Computed values

formula & symmetry & system & theory & result \\
\hline
Sc$_x$Ti$_{1-x}$Pd$_2$In (x = 0.75) & Fm-3m, #225 & randomly mixed alloy & r²SCAN & ΔE$_{mix}$ -2.2 meV/atom; regular-solution interaction parameter -0.047 eV per shared site; D$_{calc}$ 9.03 g/cm³; volume in excess of the Vegard's law prediction 0.0 % \\
Cu$_2$HgSnTeS$_3$ & I-42m, #121 & randomly mixed alloy & r2SCAN+rVV10 & ΔE$_{mix}$ 26.9 meV/atom; regular-solution interaction parameter 0.287 eV per shared site; D$_{calc}$ 6.05 g/cm³; volume in excess of the Vegard's law prediction -0.1 % \\
Mg$_x$Pt$_{1-x}$S (x = 0.867) & Fm-3m, #225 & randomly mixed alloy & r²SCAN & ΔE$_{mix}$ 40.5 meV/atom; regular-solution interaction parameter 0.701 eV per shared site; net spin magnetic moment per atom 0.00 μB per atom; D$_{calc}$ 3.68 g/cm³; volume in excess of the Vegard's law prediction 3.1 % \\
Gd$_x$Y$_{1-x}$AlO$_3$ (x = 0.25) & Pnma, #62 & randomly mixed alloy & r²SCAN & ΔE$_{mix}$ 1.3 meV/atom; regular-solution interaction parameter 0.034 eV per shared site; net spin magnetic moment per atom 0.00 μB per atom; D$_{calc}$ 5.88 g/cm³; volume in excess of the Vegard's law prediction 0.0 % \\
Cd0.357Mg0.643SiAs2 & I-42d & random alloy & r²SCAN & ΔE$_{mix}$ -0.6 meV/atom; regular-solution interaction parameter -0.011 eV per shared site; D$_{calc}$ 4.11 g/cm³; volume in excess of the Vegard's law prediction 0.0 % \\
(V$_x$Nb$_{1-x}$)$_2$B$_3$ (x = 0.75) & Cmcm, #63 & randomly mixed alloy & r²SCAN & ΔE$_{mix}$ 34.8 meV/atom; regular-solution interaction parameter 0.465 eV per shared site; D$_{calc}$ 5.90 g/cm³; volume in excess of the Vegard's law prediction 0.9 % \\
Co2FeAl0.25Si0.75 & Fm-3m & random alloy & r²SCAN & ΔE$_{mix}$ -14.1 meV/atom; regular-solution interaction parameter -0.300 eV per shared site; net spin magnetic moment per atom 1.44 μB per atom; D$_{calc}$ 7.57 g/cm³; volume in excess of the Vegard's law prediction -0.1 % \\
Sc$_x$Mg$_{1-x}$Ni$_2$Sn (x = 0.5) & Fm-3m, #225 & randomly mixed alloy & r²SCAN & ΔE$_{mix}$ 7.2 meV/atom; regular-solution interaction parameter 0.115 eV per shared site; D$_{calc}$ 7.67 g/cm³; volume in excess of the Vegard's law prediction 0.3 % \\
Ni0.938Cu0.062O & Fm-3m & random alloy & r2SCAN+U & ΔE$_{mix}$ 5.6 meV/atom; regular-solution interaction parameter 0.192 eV per shared site; D$_{calc}$ 6.79 g/cm³; volume in excess of the Vegard's law prediction 0.1 % \\
Pd$_4$S$_{0.75}$Se$_{0.25}$ & P-42$_1$c, #114 & randomly mixed alloy & r²SCAN & ΔE$_{mix}$ 1.9 meV/atom; regular-solution interaction parameter 0.050 eV per shared site; D$_{calc}$ 10.31 g/cm³; volume in excess of the Vegard's law prediction 0.0 % \\
Nb0.733Ni0.267B & Cmcm & random alloy & r²SCAN & ΔE$_{mix}$ 145.8 meV/atom; regular-solution interaction parameter 1.491 eV per shared site; D$_{calc}$ 7.31 g/cm³; volume in excess of the Vegard's law prediction 3.3 % \\
Y$_2$Mo$_{1.75}$Ti$_{0.25}$O$_7$ & I4$_1$/a, #88 & randomly mixed alloy & r2SCAN+U & ΔE$_{mix}$ 2.7 meV/atom; regular-solution interaction parameter 0.135 eV per shared site; net spin magnetic moment per atom 0.32 μB per atom; D$_{calc}$ 5.76 g/cm³; volume in excess of the Vegard's law prediction 0.0 % \\
BiFe$_x$Al$_{1-x}$O$_3$ (x = 0.25) & R3c, #161 & randomly mixed alloy & r2SCAN+U & ΔE$_{mix}$ 11.4 meV/atom; regular-solution interaction parameter 0.304 eV per shared site; net spin magnetic moment per atom 0.00 μB per atom; D$_{calc}$ 8.40 g/cm³; volume in excess of the Vegard's law prediction 0.3 % \\
InP0.378Sb0.622 & F-43m & random alloy & r2SCAN+rVV10 & ΔE$_{mix}$ 33.1 meV/atom; regular-solution interaction parameter 0.282 eV per shared site; D$_{calc}$ 5.44 g/cm³; volume in excess of the Vegard's law prediction -0.4 % \\
Ni$_x$Ru$_{1-x}$Al (x = 0.233) & Pm-3m, #221 & randomly mixed alloy & r²SCAN & ΔE$_{mix}$ -39.6 meV/atom; regular-solution interaction parameter -0.443 eV per shared site; D$_{calc}$ 7.58 g/cm³; volume in excess of the Vegard's law prediction 0.4 % \\
GdV0.625Al0.375O3 & Pnma & random alloy & r2SCAN+U & ΔE$_{mix}$ 9.6 meV/atom; regular-solution interaction parameter 0.205 eV per shared site; net spin magnetic moment per atom 1.15 μB per atom; D$_{calc}$ 7.39 g/cm³; volume in excess of the Vegard's law prediction 0.2 % \\